Compound	System	Method	Remark	Result
amorphous oxide of In and Zn in the atomic ratio 5:1	O atom (bonded to 3 In and 1 Zn; 3.93 Å from the defect) at interstitial H (charge -1; as a hydroxyl; nearest metals Zn at 2.4 Å, In at 2.6 Å, In at 2.6 Å, In at 2.7 Å and In at 2.9 Å)	LAK on r2SCAN geometries	such values missed their lab check; a learned potential made the glass; metals trap two of the electrons, and in HSE06 such forms are almost never as stable as charge +1; includes a lasting rearrangement of the glass	quadrupole coupling C_Q of ¹⁷O -2.14 MHz
amorphous In-Ga oxide (In:Ga = 2:1)	O atom (bonded to 3 In; 2.97 Å from the defect) at an O vacancy holding one H (charge +1; as H on metal; the missing O was bonded to 2 In and 1 Ga; nearest metals Ga at 2.0 Å, In at 2.1 Å, In at 2.2 Å, In at 3.4 Å and In at 3.6 Å)	LAK on r2SCAN geometries	such values missed their lab check; a learned potential made the glass; includes a lasting rearrangement of the glass	quadrupole coupling C_Q of ¹⁷O 5.58 MHz
amorphous oxide of In and Ga in the atomic ratio 1:5	O atom (bonded to 2 In and 2 Ga; 2.69 Å from the defect) at an O vacancy holding two H (charge +2; as one H on metal and a hydroxyl; the missing O was bonded to 3 Ga; nearest metals Ga at 1.9 Å, Ga at 2.2 Å, Ga at 2.3 Å, In at 3.5 Å and Ga at 3.7 Å)	LAK on r2SCAN geometries	such values missed their lab check; a learned potential made the glass	quadrupole coupling C_Q of ¹⁷O -1.87 MHz
amorphous Ga-Zn oxide (Ga:Zn = 1:1)	O atom (bonded to 2 Ga and 1 Zn; 3.39 Å from the defect) at an O vacancy (charge +2; the missing O was bonded to 2 Ga and 1 Zn; nearest metals Zn at 2.5 Å, Ga at 2.9 Å, Ga at 2.9 Å, Zn at 2.9 Å and Ga at 3.1 Å)	LAK on r2SCAN geometries	such values missed their lab check; a learned potential made the glass; includes a lasting rearrangement of the glass	quadrupole coupling C_Q of ¹⁷O 5.47 MHz
amorphous oxide of In and Ga in the atomic ratio 1:1	O atom (bonded to 2 Ga; to 1 In and 2 Ga without the defect; 1.87 Å from the defect) at an O vacancy with one H 4.3 Å away (charge -1; as H on metal; the missing O was bonded to 1 In and 2 Ga; the metals nearest to the vacant site are Ga at 1.6 Å, Ga at 1.7 Å, In at 1.8 Å, Ga at 2.7 Å and Ga at 4.2 Å)	LAK on r2SCAN geometries	such values missed their lab check; a learned potential made the glass; metals trap two of the electrons, and in HSE06 such forms are almost never as stable as charge +1	quadrupole coupling C_Q of ¹⁷O -4.64 MHz
amorphous In-Zn oxide (In:Zn = 2:1)	O atom (bonded to 3 In and 1 Zn; 3.07 Å from the defect) at interstitial H (charge -1; as a hydroxyl; nearest metals Zn at 2.4 Å, In at 2.8 Å, In at 2.9 Å, In at 3.0 Å and In at 3.1 Å)	r²SCAN	such values missed their lab check; a learned potential made the glass; metals trap two of the electrons, and in HSE06 such forms are almost never as stable as charge +1	quadrupole coupling C_Q of ¹⁷O 2.06 MHz; field-gradient asymmetry η 0.32
amorphous In-Ga-Zn oxide (In:Ga:Zn = 1:4:1)	O atom (bonded to 1 Ga and 2 Zn; 2.44 Å from the defect) at an O vacancy holding one H (charge -1; as H on metal; the missing O was bonded to 3 Ga and 1 Zn; nearest metals Ga at 1.5 Å, Ga at 1.8 Å, Zn at 2.2 Å, Ga at 2.4 Å and Zn at 3.4 Å)	HSE06 on r2SCAN geometries	such values missed their lab check; a learned potential made the glass; it may ionize in a larger cell; metals trap two of the electrons, and in HSE06 such forms are almost never as stable as charge +1	quadrupole coupling C_Q of ¹⁷O 5.52 MHz
amorphous oxide of Ga and Zn in the atomic ratio 2:1	O atom (bonded to 2 Ga and 1 Zn; 3.80 Å from the defect) at an O vacancy (charge +2; the missing O was bonded to 2 Ga and 1 Zn; nearest metals Zn at 1.7 Å, Ga at 2.2 Å, Ga at 2.6 Å, Ga at 3.1 Å and Zn at 3.1 Å)	r²SCAN	such values missed their lab check; a learned potential made the glass; includes a lasting rearrangement of the glass	quadrupole coupling C_Q of ¹⁷O 4.81 MHz; field-gradient asymmetry η 0.40
amorphous phase of In-Ga-Zn-O with 3:2:1 cation stoichiometry	O atom (bonded to 2 In and 1 Ga; 2.78 Å from the defect) at interstitial H (charge +1; as a hydroxyl; nearest metals Zn at 2.4 Å, In at 2.5 Å, Zn at 2.5 Å, Ga at 2.6 Å and Zn at 2.7 Å)	LAK on r2SCAN geometries	such values missed their lab check; a learned potential made the glass	quadrupole coupling C_Q of ¹⁷O 4.74 MHz
amorphous In-Ga oxide (In:Ga = 1:2)	O atom (bonded to 4 Ga; 2.47 Å from the defect) at an O vacancy with one H 3.6 Å away (charge -1; as H on metal; the missing O was bonded to 1 In and 2 Ga; the metals nearest to the vacant site are In at 1.5 Å, Ga at 1.7 Å, In at 2.5 Å, Ga at 3.0 Å and Ga at 3.3 Å)	HSE06 on r2SCAN geometries	such values missed their lab check; a learned potential made the glass; metals trap two of the electrons, and in HSE06 such forms are almost never as stable as charge +1	quadrupole coupling C_Q of ¹⁷O -3.58 MHz